Simulation summary

the gas-phase reaction B(OEt)3 → BH(OEt)2 + MeCHO was studied in transition-state theory on r2SCAN-D4//PBE0-D3(BJ) (remark: not checked against measurements), where its log10 k∞ (s⁻¹) at 200 °C equals -16.2, its log10 k∞ (s⁻¹) at 300 °C equals -11.0 and its log10 k∞ (s⁻¹) at 400 °C equals -7.2.

the gas-phase reaction Te(OiPr)2 → TeH(OiPr) + Me2CO was studied in transition-state theory on r2SCAN-D4//PBE0-D3(BJ) (remark: not checked against measurements), where its log10 k∞ (s⁻¹) at 200 °C equals -4.5, its log10 k∞ (s⁻¹) at 300 °C equals -1.3 and its log10 k∞ (s⁻¹) at 400 °C equals 0.9.

Within transition-state theory on CCSD(T)//PBE0-D3(BJ), the gas-phase reaction Hf(iPr)(OMe)3 → HfH(OMe)3 + propene (remark: not checked against measurements) is found to have a log10 k∞ (s⁻¹) at 200 °C of -4.2, a log10 k∞ (s⁻¹) at 300 °C of -1.2 and a log10 k∞ (s⁻¹) at 400 °C of 0.9.

the gas-phase reaction In(vinyl)Cl2 → InHCl2 + C2H2 was studied in transition-state theory on CCSD(T)//PBE0-D3(BJ) (remark: not checked against measurements), where its log10 k∞ (s⁻¹) at 200 °C equals -15.7, its log10 k∞ (s⁻¹) at 300 °C equals -10.6 and its log10 k∞ (s⁻¹) at 400 °C equals -6.9.

Within transition-state theory on ωB97M(2)//PBE0-D3(BJ), the gas-phase reaction ZnCl(OEt) → ZnHCl + MeCHO (remark: not checked against measurements) is found to have a log10 k∞ (s⁻¹) at 200 °C of -3.4, a log10 k∞ (s⁻¹) at 300 °C of -0.5 and a log10 k∞ (s⁻¹) at 400 °C of 1.6.

the gas-phase reaction GeCl3(NiPr2) → GeCl3(NHiPr) + propene was studied in transition-state theory on ωB97M-V//PBE0-D3(BJ) (remark: not checked against measurements), where its log10 k∞ (s⁻¹) at 200 °C equals -17.5, its log10 k∞ (s⁻¹) at 300 °C equals -12.1 and its log10 k∞ (s⁻¹) at 400 °C equals -8.2.

the gas-phase reaction InCl2(OEt) → InHCl2 + MeCHO was studied in transition-state theory on ωB97M-V//PBE0-D3(BJ) (remark: not checked against measurements), where its log10 k∞ (s⁻¹) at 200 °C equals -0.1, its log10 k∞ (s⁻¹) at 300 °C equals 2.3 and its log10 k∞ (s⁻¹) at 400 °C equals 4.0.

Within transition-state theory on ωB97M-V//PBE0-D3(BJ), the gas-phase reaction AlH2Et → AlH3 + C2H4 (remark: not checked against measurements; the saddle lies below the separated products) is found to have a log10 k∞ (s⁻¹) at 200 °C of -1.2, a log10 k∞ (s⁻¹) at 300 °C of 1.2 and a log10 k∞ (s⁻¹) at 400 °C of 2.9.

Within transition-state theory on ωB97M-V//PBE0-D3(BJ), the gas-phase reaction Si(OMe)3(OiPr) → SiH(OMe)3 + Me2CO (remark: not checked against measurements) is found to have a log10 k∞ (s⁻¹) at 200 °C of -19.6, a log10 k∞ (s⁻¹) at 300 °C of -13.9 and a log10 k∞ (s⁻¹) at 400 °C of -9.8.

Within transition-state theory on ωB97M(2)//PBE0-D3(BJ), the gas-phase reaction GaH2(iBu) → GaH + isobutane (remark: not checked against measurements) is found to have a log10 k∞ (s⁻¹) at 200 °C of -16.6, a log10 k∞ (s⁻¹) at 300 °C of -11.4 and a log10 k∞ (s⁻¹) at 400 °C of -7.6.

the gas-phase reaction Al(OEt)3 → Al(OH)(OEt)2 + C2H4 was studied in transition-state theory on r2SCAN-D4//PBE0-D3(BJ) (remark: not checked against measurements), where its log10 k∞ (s⁻¹) at 200 °C equals -13.6, its log10 k∞ (s⁻¹) at 300 °C equals -8.7 and its log10 k∞ (s⁻¹) at 400 °C equals -5.3.

Within transition-state theory on ωB97M-V//PBE0-D3(BJ), the gas-phase reaction InH2(SiH3) → InH + SiH4 (remark: not checked against measurements) is found to have a log10 k∞ (s⁻¹) at 200 °C of -4.6, a log10 k∞ (s⁻¹) at 300 °C of -1.7 and a log10 k∞ (s⁻¹) at 400 °C of 0.3.

the gas-phase reaction AlMe2(OEt) → AlMe2(OH) + C2H4 was studied in transition-state theory on CCSD(T)//PBE0-D3(BJ) (remark: not checked against measurements), where its log10 k∞ (s⁻¹) at 200 °C equals -16.8, its log10 k∞ (s⁻¹) at 300 °C equals -11.5 and its log10 k∞ (s⁻¹) at 400 °C equals -7.8.

Within transition-state theory on ωB97M-V//PBE0-D3(BJ), the gas-phase reaction SnH3(tBu) → SnH4 + Me2C=CH2 (remark: not checked against measurements) is found to have a log10 k∞ (s⁻¹) at 200 °C of -24.5, a log10 k∞ (s⁻¹) at 300 °C of -17.8 and a log10 k∞ (s⁻¹) at 400 °C of -13.1.

Within transition-state theory on ωB97M-V//PBE0-D3(BJ), the gas-phase reaction SiCl3(NEtMe) → SiCl3(NHMe) + C2H4 (remark: not checked against measurements) is found to have a log10 k∞ (s⁻¹) at 200 °C of -20.7, a log10 k∞ (s⁻¹) at 300 °C of -14.7 and a log10 k∞ (s⁻¹) at 400 °C of -10.4.

the gas-phase reaction Ga(iBu)3 → GaH(iBu)2 + Me2C=CH2 was studied in transition-state theory on r2SCAN-D4//PBE0-D3(BJ) (remark: not checked against measurements), where its log10 k∞ (s⁻¹) at 200 °C equals 0.6, its log10 k∞ (s⁻¹) at 300 °C equals 2.9 and its log10 k∞ (s⁻¹) at 400 °C equals 4.5.

the gas-phase reaction Ge(iPr)Cl3 → GeHCl3 + propene was studied in transition-state theory on ωB97M(2)//PBE0-D3(BJ) (remark: not checked against measurements), where its log10 k∞ (s⁻¹) at 200 °C equals -27.7, its log10 k∞ (s⁻¹) at 300 °C equals -20.6 and its log10 k∞ (s⁻¹) at 400 °C equals -15.5.

Within transition-state theory on ωB97M-V//PBE0-D3(BJ), the gas-phase reaction Ge(OiPr)4 → Ge(OH)(OiPr)3 + propene (remark: not checked against measurements) is found to have a log10 k∞ (s⁻¹) at 200 °C of -13.1, a log10 k∞ (s⁻¹) at 300 °C of -8.3 and a log10 k∞ (s⁻¹) at 400 °C of -4.9.

Within transition-state theory on ωB97M-V//PBE0-D3(BJ), the gas-phase reaction Ge(NEtMe)2 → GeH(NEtMe) + MeN=CHMe (remark: not checked against measurements) is found to have a log10 k∞ (s⁻¹) at 200 °C of -3.3, a log10 k∞ (s⁻¹) at 300 °C of -0.3 and a log10 k∞ (s⁻¹) at 400 °C of 1.9.

Within transition-state theory on CCSD(T)//PBE0-D3(BJ), the gas-phase reaction SiF3(NEtMe) → SiHF3 + MeN=CHMe (remark: not checked against measurements) is found to have a log10 k∞ (s⁻¹) at 200 °C of -20.8, a log10 k∞ (s⁻¹) at 300 °C of -14.9 and a log10 k∞ (s⁻¹) at 400 °C of -10.7.

Within transition-state theory on r2SCAN-D4//PBE0-D3(BJ), the gas-phase reaction InMe2(nBu) → InHMe2 + C4H8 (C4H8: 1-butene) (remark: not checked against measurements) is found to have a log10 k∞ (s⁻¹) at 200 °C of -1.7, a log10 k∞ (s⁻¹) at 300 °C of 0.8 and a log10 k∞ (s⁻¹) at 400 °C of 2.6.

the gas-phase reaction Sn(OtBu)2 → Sn(OH)(OtBu) + Me2C=CH2 was studied in transition-state theory on PBE0-D3(BJ) (remark: not checked against measurements), where its log10 k∞ (s⁻¹) at 200 °C equals -12.5, its log10 k∞ (s⁻¹) at 300 °C equals -7.9 and its log10 k∞ (s⁻¹) at 400 °C equals -4.7.

the gas-phase reaction HfCl3(NEt2) → HfCl3(NHEt) + C2H4 was studied in transition-state theory on PBE0-D3(BJ) (remark: not checked against measurements), where its log10 k∞ (s⁻¹) at 200 °C equals -21.8, its log10 k∞ (s⁻¹) at 300 °C equals -15.7 and its log10 k∞ (s⁻¹) at 400 °C equals -11.3.

Within transition-state theory on PBE0-D3(BJ), the gas-phase reaction AsH2(NiPr2) → AsH2(NHiPr) + propene (remark: not checked against measurements) is found to have a log10 k∞ (s⁻¹) at 200 °C of -15.4, a log10 k∞ (s⁻¹) at 300 °C of -10.3 and a log10 k∞ (s⁻¹) at 400 °C of -6.8.

Within transition-state theory on ωB97M-V, the gas-phase reaction Mo(O)HBr3 → MoOBr2 + HBr (remark: not checked against measurements; unsure, as CCSD(T) disagrees; the program warned about an electronic state; the products need a change of spin) is found to have a log10 k∞ (s⁻¹) at 200 °C of 7.0, a log10 k∞ (s⁻¹) at 300 °C of 8.2 and a log10 k∞ (s⁻¹) at 400 °C of 9.0.

Within transition-state theory on CCSD(T)//PBE0-D3(BJ), the gas-phase reaction GaH2(OEt) → GaH + EtOH (remark: not checked against measurements) is found to have a log10 k∞ (s⁻¹) at 200 °C of -12.6, a log10 k∞ (s⁻¹) at 300 °C of -8.0 and a log10 k∞ (s⁻¹) at 400 °C of -4.8.

the gas-phase reaction SnCl3(NHMe) → SnHCl3 + HN=CH2 was studied in transition-state theory on PBE0-D3(BJ) (remark: not checked against measurements), where its log10 k∞ (s⁻¹) at 200 °C equals -15.1, its log10 k∞ (s⁻¹) at 300 °C equals -10.2 and its log10 k∞ (s⁻¹) at 400 °C equals -6.8.

Within transition-state theory on ωB97M(2)//PBE0-D3(BJ), the gas-phase reaction Pb(NEt2)2 → PbH(NEt2) + EtN=CHMe (remark: not checked against measurements) is found to have a log10 k∞ (s⁻¹) at 200 °C of 0.1, a log10 k∞ (s⁻¹) at 300 °C of 2.4 and a log10 k∞ (s⁻¹) at 400 °C of 4.1.

the gas-phase reaction AlMe2(NEtMe) → AlHMe2 + MeN=CHMe was studied in transition-state theory on CCSD(T)//PBE0-D3(BJ) (remark: not checked against measurements; the saddle lies below the separated products), where its log10 k∞ (s⁻¹) at 200 °C equals -4.1, its log10 k∞ (s⁻¹) at 300 °C equals -1.0 and its log10 k∞ (s⁻¹) at 400 °C equals 1.1.

Within transition-state theory on CCSD(T)//PBE0-D3(BJ), the gas-phase reaction W(O)HF3 → WOF2 + HF (remark: not checked against measurements) is found to have a log10 k∞ (s⁻¹) at 200 °C of -10.3, a log10 k∞ (s⁻¹) at 300 °C of -6.1 and a log10 k∞ (s⁻¹) at 400 °C of -3.1.

Within transition-state theory on r2SCAN-D4//PBE0-D3(BJ), the gas-phase reaction CaEt2 → CaHEt + C2H4 (remark: not checked against measurements; the saddle lies below the separated products) is found to have a log10 k∞ (s⁻¹) at 200 °C of 5.5, a log10 k∞ (s⁻¹) at 300 °C of 6.9 and a log10 k∞ (s⁻¹) at 400 °C of 7.9.

Within transition-state theory on ωB97M(2)//PBE0-D3(BJ), the gas-phase reaction Ga(NHMe)3 → GaH(NHMe)2 + HN=CH2 (remark: not checked against measurements) is found to have a log10 k∞ (s⁻¹) at 200 °C of -10.0, a log10 k∞ (s⁻¹) at 300 °C of -6.0 and a log10 k∞ (s⁻¹) at 400 °C of -3.2.